HSE06, as a correction to r2SCAN predicts that the (001) Hf$_{2}$ZrGeO$_{8}$ surface [I-42m, No. 121] has a HSE06 electron affinity of 2.72 eV and an IP_HSE06 of 8.76 eV.

HSE06, as a correction to r2SCAN predicts that the (01-12) Ba$_{3}$W$_{2}$O$_{9}$ surface [R-3c, No. 167] has a HSE06 electron affinity of 1.97 eV and an IP_HSE06 of 7.10 eV.

HSE06, as a correction to r2SCAN gives the (001) surface of stannite Cu2CdSiTe4 [I-42m] a HSE06 electron affinity of 3.68 eV and an ionisation energy (IE) of the most stable crystal face calculated with HSE06 of 5.01 eV.

HSE06, as a correction to r2SCAN gives the (010) surface of SrNb2O4 [Pbcm] a HSE06 electron affinity of 0.25 eV and an IP_HSE06 of 2.12 eV.

HSE06, as a correction to r2SCAN gives the (110) LiCuO surface [I4/mmm, No. 139] a HSE06 electron affinity of 1.91 eV and an ionisation energy (IE) of the most stable crystal face calculated with HSE06 of 4.34 eV.

HSE06, as a correction to r2SCAN gives the (111) thenardite-type cadmium orthosilicate surface a HSE06 electron affinity of 3.06 eV and an IP_HSE06 of 6.27 eV.

HSE06, as a correction to r2SCAN predicts that the (11-1) monoclinic silver orthovanadate surface (remark: about 0.6 eV less on a face of like energy) has a HSE06 electron affinity of 4.23 eV and an IP_HSE06 of 6.59 eV.

HSE06, as a correction to r2SCAN predicts that the (0001) In$_{6}$WO$_{12}$ surface [R-3, No. 148] has a HSE06 electron affinity of 4.33 eV and an IP_HSE06 of 8.04 eV.

HSE06, as a correction to r2SCAN predicts that the (121) orthorhombic yttrium chromite surface (remark: about 0.3 eV less on a face of like energy) has a HSE06 electron affinity of 2.25 eV and an IP_HSE06 of 6.68 eV.

HSE06, as a correction to r2SCAN predicts that the (201) La$_{2}$Al$_{4}$O$_{9}$ surface [Pbam, No. 55] (remark: the crystal distorts in a learned potential) has a HSE06 electron affinity of 1.70 eV and an ionisation energy (IE) of the most stable crystal face calculated with HSE06 of 7.03 eV.

HSE06, as a correction to r2SCAN predicts that the (0001) γ-Ba$_{4}$Ta$_{2}$O$_{9}$ surface [P6$_{3}$/m, No. 176] has a HSE06 electron affinity of -1.39 eV and an ionisation energy (IE) of the most stable crystal face calculated with HSE06 of 4.26 eV.

HSE06, as a correction to r2SCAN gives the (001) face of zinc oxysulfate (Zn$_{3}$O(SO$_{4}$)$_{2}$) [Cmcm, No. 63] (remark: from the mean of two faces 0.8 eV apart; about 1.7 eV more on a face of like energy) a HSE06 electron affinity of 2.53 eV and an IP_HSE06 of 8.13 eV.

HSE06, as a correction to r2SCAN gives the (110) CuNbO$_{3}$ surface [C2/m, No. 12] (remark: about 0.7 eV less on a face of like energy) a HSE06 electron affinity of 4.84 eV and an ionisation energy (IE) of the most stable crystal face calculated with HSE06 of 7.05 eV.

HSE06, as a correction to r2SCAN predicts that the (001) high-temperature barium metasilicate surface has a HSE06 electron affinity of -0.08 eV and an ionisation energy (IE) of the most stable crystal face calculated with HSE06 of 6.27 eV.

HSE06, as a correction to r2SCAN gives the (110) surface of Ba(IO3)2 [C2/c] (remark: about 0.7 eV more on a face of like energy) a HSE06 electron affinity of 2.01 eV and an ionisation energy (IE) of the most stable crystal face calculated with HSE06 of 7.11 eV.

HSE06, as a correction to r2SCAN predicts that the (010) surface of Sc2OSe2 [C2/m] (remark: about 1.2 eV more on a face of like energy) has a HSE06 electron affinity of 3.21 eV and an ionisation energy (IE) of the most stable crystal face calculated with HSE06 of 5.19 eV.